First-principles data

## molybdenum diselenide, freestanding sheet, εxx = +1%, other strain components zero, x ∥ shortest lattice vector
PET-MAD-S 1.6 (machine-learned potential) results
remark: without LO-TO splitting
top zone-centre optical mode: 349 cm^-1

## NbWO4 (niobium tungsten oxide) (No. 119), (001)-plane biaxial strain: +1.6%
r²SCAN results
electronic DOS in a window of about ±0.2 eV centered on the Fermi energy: 0.247 states/eV per atom
energy relative to the unstrained structure: 13.65 meV per atom
direction-averaged in-plane stress σip (positive for tension): 11.96 GPa

## SnSSe, freestanding sheet
r²SCAN results
remark: doubtful
conduction band minimum below the vacuum level: 5.36 eV

## Sn5MgO6 (tin magnesium oxide) (No. 99)
LDA results
formation enthalpy: -1.53 eV atom⁻¹

## TaTiPd2Si4 (Pm), at 5 GPa
MACE-MPA-0 (machine-learned potential) results
volume: 14.3 Å^3/atom

## Al3BN4 (No. 215), (001)-plane biaxial strain: +3.6%
GW (G0W0 from PBEsol) results
computed E_gap: 4.19 eV

## wurtzite magnesium sulfide (No. 186)
r²SCAN results
D_calc: 2.073 g/cm^3
⟨dNN⟩: 2.446 Å
lattice parameter along the a axis: 4.022 Å
unit-cell parameter c: 6.446 Å
⟨d⟩ from the Mg site to its 4 NNs: 2.448 Å
observed: MgS (cubic, Fm-3m): density = 2.68 g/cm³ (298 K)

## intermetallic Mg2AuAg (No. 225), (111)-plane biaxial strain: -3%
revPBE results
remark: doubtful
energy relative to the unstrained structure: 16.91 meV per atom

## BiTeI, sheet, +1.5% biaxial strain in its plane
LDA results
remark: without LO-TO splitting
top zone-centre optical mode: 158 cm^-1

## PtP2SnSe6 (No. 5), under uniaxial strain of +0.5% in the [001] direction
r²SCAN+rVV10 results
harmonic mean of the directional hole effective masses: 1.975 m_0

## indium (No. 194)
GGA-PBEsol results
remark: without LO-TO splitting
top zone-centre optical mode: 118 cm^-1

## Cu2In2SSe3 (No. 5)
PW91 results
remark: doubtful: the gap is so narrow that the bands may be crossed or inverted
computed E_gap: 0.03 eV
observed: CuInS0.5Se1.5 (alloy, I-42d): band gap = 1.0 eV (film, spray pyrolysis)

## Ru3PtNiSi5 (ruthenium platinum nickel silicide) (No. 99)
GGA-PBE results
formation enthalpy: -0.46 eV atom⁻¹

## intermetallic Mn2FeCo (No. 123), under uniaxial strain of -1% in the [001] direction
SCAN results
DOS at the Fermi level: 0.453 states/eV per atom
mean Fermi speed: 3.539 10⁵ m/s
spin polarization ratio near the Fermi energy: 68.95 %
largest on-site spin moment: 2.971 μB

## ordered Ni2Ge0.75Si0.25 (No. 25)
GGA-PBEsol results
computed E_gap: 0.00 eV

## Ga3PAs2 (I-4m2)
GGA-PBEsol results
volume: 21.8 Å^3/atom